Within DFT-r2SCAN, Sc2NbWC3H in R3m is found to have an adhesion work on the Mg(0001) surface (r2SCAN meta-GGA) of 2.03 J/m² and a r2SCAN wetting ratio with Mg(0001) of 1.66. Within DFT-r2SCAN, YSc3O (yttrium scandium oxide) in P2_1/c, #14 is found to have an adhesion work on the Mg(0001) surface (r2SCAN meta-GGA) of 1.28 J/m², an interfacial energy with Mg(0001) (r2SCAN) of 0.51 J/m² and a r2SCAN wetting ratio with Mg(0001) of 1.05.